DFT results

Calculations on rhombohedral Ti2BTe in R-3m with DFT-PBEsol yield a resistivity at 300 K of 35.8 μΩ cm. With DFT-PBEsol, we obtain for cubic ordered Mg0.75Cd0.25 in Pm-3m a resistivity at 300 K of 4.9 μΩ cm. With DFT-PBEsol, we obtain for trigonal ZnLaNi2As2 in P-3m1 a resistivity at 300 K of 58.3 μΩ cm. With DFT-r2SCAN, we obtain for cubic CoNi3Si8 in Pm-3m (-0.75% uniaxial deformation along [110]) a resistivity at 300 K of 7.7 μΩ cm. With DFT-r2SCAN, we obtain for Y2Ti2GeSi in P4mm a resistivity at 300 K of 67.4 μΩ cm. Calculations on AuSb in Fm-3m with DFT-PBEsol (remark: doubtful: two programs disagree under PBEsol) yield a resistivity at 300 K of 10.0 μΩ cm. Calculations on Ta2NbMoP4 in P3m1 with DFT-PBEsol yield a resistivity at 300 K of 26.6 μΩ cm. With DFT-r2SCAN, we obtain for CaLaAl2Si2 in P-3m1 a resistivity at 300 K of 57.1 μΩ cm. With DFT-r2SCAN, we obtain for orthorhombic NbZrTa2N4 in Pmm2 (lattice fixed to that of HfZrTa2N4) a resistivity at 300 K of 30.5 μΩ cm. Calculations on tetragonal AgCuAl4 in P4/mcc with DFT-PBEsol yield a resistivity at 300 K of 7.9 μΩ cm. Calculations on orthorhombic ordered Ta1.5Nb0.5WAg in Pmm2 with DFT-r2SCAN yield a resistivity at 300 K of 36.3 μΩ cm. Calculations on orthorhombic Ba2PdCu in Amm2 with DFT-PBEsol yield a resistivity at 300 K of 31.2 μΩ cm. With DFT-PBEsol, we obtain for hexagonal Zr3Ti3Al2Si in P-62m (lattice fixed to that of Zr3Ti3Sn2Si) a resistivity at 300 K of 96.3 μΩ cm. With DFT-PBEsol, we obtain for tetragonal TiZnGa2 in P4/mmm a resistivity at 300 K of 7.5 μΩ cm. With DFT-r2SCAN, we obtain for tetragonal ScIn2Al in P4/mmm (lattice fixed to that of YIn2Al) a resistivity at 300 K of 18.7 μΩ cm. With DFT-r2SCAN, we obtain for HfTaMoRu in P4mm a resistivity at 300 K of 16.0 μΩ cm. Calculations on trigonal Pt2Zn2Si in P-3m1 (lattice fixed to that of Pt2Zn2Ge) with DFT-PBEsol yield a resistivity at 300 K of 13.9 μΩ cm. With DFT-r2SCAN, we obtain for monoclinic CuAl3 in C2/m a resistivity at 300 K of 4.6 μΩ cm. With DFT-r2SCAN, we obtain for Zr2NbMo5 in C2/m (on the lattice of Ti2NbMo5) a resistivity at 300 K of 8.6 μΩ cm. With DFT-r2SCAN, we obtain for tetragonal YRuSi in P4/nmm (lattice fixed to that of YNiSi) a resistivity at 300 K of 35.3 μΩ cm. With DFT-r2SCAN, we obtain for cubic TiV2Au in F-43m a resistivity at 300 K of 51.8 μΩ cm. Calculations on hexagonal Ti4AsInN2 in P-6m2 with DFT-r2SCAN yield a resistivity at 300 K of 45.0 μΩ cm. With DFT-r2SCAN, we obtain for hexagonal ZrCdCu in P-6m2 a resistivity at 300 K of 50.0 μΩ cm. With DFT-r2SCAN, we obtain for CoPd3Si8 in Cmmm a resistivity at 300 K of 20.2 μΩ cm. Calculations on trigonal IrAl in P3m1 (lattice fixed to that of NiAl) with DFT-r2SCAN yield a resistivity at 300 K of 12.8 μΩ cm. With DFT-r2SCAN, we obtain for rhombohedral SrCu2Ge in R-3m a resistivity at 300 K of 22.0 μΩ cm. With DFT-PBEsol, we obtain for monoclinic W2NbMo5 in C2/m a resistivity at 300 K of 4.6 μΩ cm. Calculations on hexagonal MoP in P-6m2 ((11-20) biaxial strain, ε_∥ = +2%, ε_⊥ = 0) with DFT-r2SCAN yield a resistivity at 300 K of 13.2 μΩ cm. With DFT-r2SCAN, we obtain for FeSi-type PdAl a resistivity at 300 K of 13.3 μΩ cm. With DFT-PBEsol, we obtain for trigonal Ta6CN2 in P-31m a resistivity at 300 K of 25.3 μΩ cm. Calculations on tetragonal Ti4GaGe in P4/mmm (lattice fixed to that of V4GaGe) with DFT-PBEsol yield a resistivity at 300 K of 38.8 μΩ cm. With DFT-PBEsol, we obtain for monoclinic SrCuIn in C2/m a resistivity at 300 K of 35.9 μΩ cm.